DFT results

Calculations on Co4Cu3Ni3Pt2 in Pmc21, #26 ((2+2) SL) with DFT (PBEsol) yield a net moment of 0.76 μB per atom.
With r2SCAN-L, we obtain for L12 Co3Pt a net moment of 1.40 μB per atom.
Calculations on CoNi in P4/mmm, #123 ((3+3) SL) with MEAM (force field) yield a volume of 11.0 Å³ per atom.
Calculations on In4Ir in Fmmm, #69 with DFT (PBEsol) yield a volume of 23.7 Å³ per atom.
Calculations on BNiPd in P4/mbm, #127 ((1+1) SL) with MACE-MPA-0 (machine-learned potential) yield a volume of 10.5 Å³ per atom.
Calculations on C2GaGeMn2Zr2 in P3m1, #156 ((2+2) SL) with DFT (PBEsol) yield an energy of formation of -0.43 eV per atom.
With MACE-MPA-0 (machine-learned potential), we obtain for CN2Zr6 in P-31m, #162 an elastic constant C44 of 45.09 GPa, a Poisson's ratio (Hill average) of 0.284, a longitudinal speed of sound in a polycrystal of 5.812 km/s, a transverse speed of sound in a polycrystal of 3.192 km/s and an elastic Debye temperature of 414.9 K.
With DFT (PBEsol), we obtain for Co2Cu3Pt in Amm2, #38 a density of 11.77 g/cm³, a mean distance to the nearest neighbour of 2.461 Å, a lattice constant a of 4.173 Å, a lattice constant b of 2.595 Å, a lattice constant c of 13.12 Å and a mean distance from Cu to its 12 nearest neighbours of 2.559 Å.
With PET-OMat-S (machine-learned potential), we obtain for AlFe3GeSi in P4/mmm, #123 ((1+1) SL) a bulk modulus of 196 GPa.
With PET-OMAD-S (machine-learned potential), we obtain for HfNNb2 in P4/nmm, #129 an elastic constant C44 of 39.33 GPa, a Poisson's ratio (Hill average) of 0.360, a longitudinal speed of sound in a polycrystal of 4.895 km/s, a transverse speed of sound in a polycrystal of 2.290 km/s and an elastic Debye temperature of 313.3 K.
With DFT (PBEsol), we obtain for HfSiW in Pnma, #62 a reflectance at 589 nm of 49.10 %, a refractive index at 589 nm of 3.705 and a refractive index at 193 nm of 1.945.
Calculations on MnP2W in P63/mmc, #194 with DFT (PBEsol) yield an energy of formation of -0.58 eV per atom.